DFT results

1. CsRbGa2S4 (cesium rubidium gallium sulfide) (C2): SCAN (remark: doubtful: it includes the strain energy of another functional's geometry) energy of mixing from CsGaS2 and RbGaS2 in the C2/c structure 3.584 meV/atom
2. TiNb2TaC4 (titanium niobium tantalum carbide) (P2/m): DFT-PBE lattice constant a 5.443 Å, lattice constant b 3.144 Å, lattice constant c 5.454 Å
3. Al3Ga3NP5 (Cm): DFT-PBE lattice constant a 14.01 Å, lattice constant b 3.787 Å, lattice constant c 8.995 Å
4. BiO4P (001) surface (Cmcm), 10.8 Å slab: HSE06@PBE calculated smallest direct gap 5.441 eV
5. FeCoNi6 (P4/mmm), neutral Co-on-Ni antisite (next to 4 Fe and 8 Ni), 32-atom cell: DFT (r2SCAN) density of states within about 0.4 eV of the Fermi level 0.793 states/eV per atom, spin polarisation near the Fermi level -66.20 %, net spin moment of the cell 38.28 μB, largest spin moment on one atom 3.120 μB
6. orthorhombic PtSi (100) surface (Pnma), 8.4 Å slab: DFT (r2SCAN) mean distance to the nearest neighbour 2.380 Å, distance between the film's outermost nuclei 7.395 Å, shortest distance between two atoms 2.340 Å
7. Sc2GaAlN4 (scandium gallium aluminum nitride) (P4/mmm): DFT-PBEsol energy of formation -1.31 eV per atom
8. CuGaAl (F-43m), (110) surface, 12.2 Å film: DFT-PBEsol work function 4.55 eV